DFT results

Hf2PtS3Se3 (Cm) by HSE06+D3 => calculated lowest direct band-gap energy E_dir 1.638 eV
barite (barium sulfate), (001) facet, 10.7 Å film by vdW-DF3-opt2 => CBM depth below vacuum 1.85 eV